Computed values

We ran HSE06 ΔSCF on r2SCAN geometries on N_O in Cu2O (No. 224) (charge -1, atom: Cu with 1 N at 1.81 Å and 1 O at 1.87 Å, 1.8 Å from the defect) (remark: such values missed their lab check, which had only other elements) and found that its core-level Cu 2p binding-energy shift (relative to the perfect crystal) is -0.78 eV.
When wurtzite Al0.83Sc0.17N containing 2.08 at.% yttrium relative to total cations (zero stress, one Al39Sc8YN48 SQS supercell, coherent switching path through the planar layered-hexagonal structure) is calculated with r2SCAN+rVV10 (remark: this method missed its lab check; real films switch at far lower fields), the intrinsic coercive field from the path's steepest slope (forward) is 20.9 MV/cm and the intrinsic coercive field from the path's steepest slope (backward) is 21.1 MV/cm.
When diffusion of the Sc vacancy along the Σ5 (210)[001] symmetric tilt grain boundary in L12 Al3Sc is calculated with RPBE (remark: not checked against measurements), the segregation energy from the same defect in bulk Al3Sc (negative if bound) is -0.25 eV.
We ran r2SCAN on a vacancy of O in InGaZnO4 (P2/m) (with its cations ordered, on the O site with 1 Ga + 3 In neighbours at a mean 2.15 Å, net spin 0 μB at charge +2 and 1 μB at charge +1, in a metastable form at charge +1) (remark: one charge is never the lowest (negative U); one charge would lose its carrier to a band; such barriers missed their lab check, and real ones can be far lower) and found that its classical capture barrier from the configuration-coordinate curves (hole capture at charge +1) is 0.26 eV.
We ran scalar-relativistic r2SCAN on the Cu + In system (two neutral atoms in free space) (lowest-energy state found, classical scattering from the repulsive branch, In incident on Cu at rest, as a function of laboratory energy) (remark: not checked against measurements) and found that its nuclear stopping cross section (at 281 eV) is 562 eV Å², its nuclear stopping cross section (at 842 eV) is 1070 eV Å², its nuclear stopping cross section (at 2807 eV) is 1930 eV Å² and its nuclear stopping cross section (at 8421 eV) is 3100 eV Å².
We ran PBE0-D3(BJ)//ωB97X-D3(BJ) on the gas-phase dissociative electron attachment e⁻ + Zr(OMe)3(SMe) → Zr(OMe)3 + SMe⁻ (remark: not checked against measurements) and found that its thermochemical threshold energy at 0 K is 1.87 eV.
We ran r2SCAN on interstitial N next to interstitial O in diamond cubic Si (Fd-3m) (charge +1, Cs symmetry) and found that its mean distance from N to 3 Si neighbours (for the defect's N, 64-site cell, one k-point) is 1.736 Å, its mean distance from O to 2 Si neighbours (for the defect's O, 64-site cell, one k-point) is 1.770 Å and its net spin moment is 0 μB.
When the reaction Mg(C5H5)2(g) + H* → MgC5H5* + C5H6(g) (exchange with a surface group; the molecule's C atom bonds to the surface group's H atom, and the rest of the molecule stays on the surface) at a surface P atom on H-terminated In0.5Ga0.5P(001)-(2×2) (one H adsorbed on each dimer, 1.28 nm² slab cell) is calculated with ωB97M-V//r2SCAN+rVV10 (remark: not checked against measurements; one random arrangement of the alloy), the activation barrier (from the adsorbed state) is 1.08 eV, the transition-state energy (relative to the separated reactants) is 0.05 eV, the reverse barrier (from the adsorbed products) is 0.36 eV and the overall barrier (largest rise from any state to a later one, desorption included) is 1.14 eV.